DFT-HSE06 run on wurtzite GaN (P63mc), S on N's site next to a vacancy of Ga, charge +1, spin 3/2, about C3v symmetry, nucleus: Ga with 3 N at 1.92 to 1.93 Å and 1 S at 2.29 Å, 3.32 Å from the atom with the most spin, mean of 3 alike (remark: the ground state is unsure) finished: nuclear quadrupole coupling constant (NQCC) of gallium-69 = 31.6 MHz, electric field gradient asymmetry parameter = 0.19, site spin magnetisation (Voronoi-cell integration) = 0.007 electrons, spin-up minus spin-down p occupation in the atom's PAW sphere = 0.004 electrons, d contribution to the site's PAW-sphere spin magnetisation = 0.001 electrons
r2SCAN on HSE06 geometries run on monoclinic Ga₂O₃, vacancy–Hf complex (VGa–HfGa), charge -1, spin 1/2, on the Ga site with 4 O at a mean 1.84 Å and the Ga site with 4 O at a mean 1.84 Å, about Cs symmetry, nucleus: Ga with 4 O at 1.83 to 1.86 Å, 4.28 Å from the atom with the most spin (remark: this charge is never the stable one) finished: nuclear quadrupole coupling constant (NQCC) of gallium-69 = 15.0 MHz, site spin magnetisation (Voronoi-cell integration) = 0.000 electrons
PBEsol on HSE06 geometries run on alpha-Al2O3 (R-3c), Ga on Al's site next to a vacancy of Al, charge -2, spin 1/2, about C1 symmetry, nucleus: Ga with 6 O at 1.81 to 2.19 Å, part of the defect, 4.13 Å from the atom with the most spin finished: nuclear quadrupole coupling constant (NQCC) of gallium-69 = -16.8 MHz, site spin magnetisation (Voronoi-cell integration) = 0.001 electrons
DFT-HSE06 run on monoclinic ZrO₂ (P2₁/c), Ga-on-Zr substitution (GaZr), charge +2, spin 3/2, about C1 symmetry, nucleus: Ga with 5 O at 1.87 to 2.17 Å, part of the defect, 2.17 Å from the atom with the most spin (remark: a lower, rearranged state exists) finished: nuclear quadrupole coupling constant (NQCC) of gallium-69 = -26.2 MHz, electric field gradient asymmetry parameter = 0.59, site spin magnetisation (Voronoi-cell integration) = -0.012 electrons, s-orbital spin population in the atom's PAW sphere = -0.007 electrons, spin-up minus spin-down p occupation in the atom's PAW sphere = -0.011 electrons, d contribution to the site's PAW-sphere spin magnetisation = 0.001 electrons